DFT results

With DFT (PBEsol), we obtain for Pb substituting for Ge in stannite Cu2ZnGeS4 (I-42m) (1 in 4) a substitution energy of 1.09 eV.

With r2SCAN meta-GGA, we obtain for a (11-20)-cut slab of AgCu<sub>2</sub> (approximately 8 Å thick, {211} in cubic notation, with rhodium replacing the outermost silver) a vacuum work function of 4.66 eV.

Calculations on Mo<sub>2</sub>Sn<sub>2</sub>Se<sub>5</sub>S<sub>3</sub> (Pm) with PET-OMAD-S (machine-learned potential) (remark: doubtful: it includes the strain energy of another functional's geometry) yield an alloy formation enthalpy from the Pmmn parent compounds MoSnS<sub>4</sub> and MoSnSe<sub>4</sub> of 10.04 meV atom⁻¹.

Calculations on Ga<sub>2</sub>Al<sub>3</sub>As<sub>3</sub>Sb<sub>2</sub> (I-4m2) with PET-MAD-S 1.6 (machine-learned potential) yield a C44 of 45.24 GPa, an isotropic Poisson ratio (VRH) of 0.253, a Vickers hardness H<sub>V</sub> from an empirical formula of 5.284 GPa, a v<sub>L</sub> (polycrystal) of 4.852 km/s, a polycrystalline transverse sound velocity of 2.789 km/s and a Debye temperature (elastic) of 313.7 K.